## orthorhombic Ni₅As (space group Cmmm)
HSE06 results
magnetization M: 0.70 μB per atom

## cubic TiNbF₆ (space group Fm-3m)
PBEsol results
remark: without LO-TO splitting
top zone-centre optical mode: 508 cm-1

## Ta3MoGe2C2 (space group P3m1)
r2SCAN+SOC results
atomic volume: 13.9 Å3/atom

## hexagonal TiPdAs (space group P-62m)
r²SCAN results
atomic volume: 15.7 Å3/atom

## tetragonal MgCdZn₂S₄ (space group I-42m)
rMS-RPBEl results
ΔE_f: -0.83 eV/atom

## TiV3 (space group P4/nmm)
WC results
N(E) within ~0.2 eV of E_F: 1.719 states/eV per atom

## trigonal CoAuIn₃ (space group P3m1), P = 3 GPa
v2-sregTM results
N(E) within ~0.2 eV of E_F: 0.344 states/eV per atom

## orthorhombic Tl₂PdCl₃Br (space group Amm2)
PBEsol results
electron band mass: 0.75 m0

## NbRu7 (space group P-6m2)
optB86b-vdW results
N(E) within ~0.2 eV of E_F: 0.886 states/eV per atom

## hexagonal NbPdSi (space group P6₃/mmc)
rSCAN results
N(E) within ~0.2 eV of E_F: 0.490 states/eV per atom

## hexagonal Mg₃HgO₄ (space group P-6m2)
HSE06 results
calculated VBM–CBM gap: 1.11 eV

## triclinic Ca₄Zn₃HgAs₄ (space group P1)
PBEsol results
longitudinal sound speed in the polycrystalline material: 4.131 km/s
transverse elastic wave velocity in the polycrystal: 2.213 km/s
Debye temperature (elastic): 259.5 K

## HfZrO4 (space group P21/m)
LDA results
ΔE_f: -3.87 eV/atom

## orthorhombic Cr₃Fe₃Ir₂N₂ (space group Fmmm)
PET-OMat-S (machine-learned potential) results
remark: doubtful: the cell and its end members may not have kept one structure
mixing energy relative to Cr₃IrN and Fe₃IrN in the Pm-3m structure: -6.126 meV per atom

## tetragonal NaAlGeO₄ (space group I-4)
r2SCAN+rVV10 results
electron band mass: 0.44 m0

## tetragonal W₂Al (space group I4/mcm), using the Nb₂Al cell parameters
r²SCAN results
average distance from each atom to its closest neighbor: 2.650 angstrom
mean W-site bond distance (CN = 5): 2.729 angstrom